First-principles data

[vdW-DF2] Ti2RuCu (Fm-3m): density of states within about 0.2 eV of the Fermi level = 0.922 states/eV per atom, mean Fermi velocity = 2.738 10⁵ m/s
[GGA-PBEsol] B2 CoSi: density of states within about 0.2 eV of the Fermi level = 0.895 states/eV per atom, mean Fermi velocity = 2.574 10⁵ m/s, spin polarisation near the Fermi level = -54.61 %, largest spin moment on one atom = 0.509 μB
[r²SCAN+rVV10] ZnNiP (I4/mmm), on the lattice of MgNiP: density of states within about 0.2 eV of the Fermi level = 0.293 states/eV per atom
[HSE] BaPt4Al (F-43m): density of states within about 0.2 eV of the Fermi level = 0.263 states/eV per atom
[HSE] SiGe (P6_3/mmc): density of states within about 0.2 eV of the Fermi level = 0.294 states/eV per atom, mean Fermi velocity = 13.68 10⁵ m/s
[AM05] Ti2ZnN MAX phase: density of states within about 0.2 eV of the Fermi level = 0.565 states/eV per atom
[PBEsol+SOC] LaIrSi3 (I4mm): density of states within about 0.2 eV of the Fermi level = 0.309 states/eV per atom
[MGGAC] Hf3Pd2Zn (P4mm): density of states within about 0.2 eV of the Fermi level = 0.771 states/eV per atom
[PBEsol+SOC] Mo2NiGa (F-43m), on the lattice of Fe2NiGa: density of states within about 0.2 eV of the Fermi level = 0.947 states/eV per atom, largest spin moment on one atom = 0.001 μB
[HSE] LuAl2Si2 (P-3m1), +1.6% biaxial strain in the (0001) plane: density of states within about 0.2 eV of the Fermi level = 0.242 states/eV per atom, energy relative to the unstrained cell = 4.947 meV/atom, mean in-plane stress, positive in tension = 2.402 GPa
[DFT-LDA] IrRh2Al3 (Cmmm): density of states within about 0.2 eV of the Fermi level = 0.340 states/eV per atom
[HSE] CoAlGe (P4/nmm): density of states within about 0.2 eV of the Fermi level = 0.250 states/eV per atom, spin polarisation near the Fermi level = 3.37 %, shear modulus (Hill average) = 79.07 GPa, Young's modulus (Hill average) = 197.0 GPa, elastic constant C11 = 235.7 GPa, elastic constant C12 = 40.72 GPa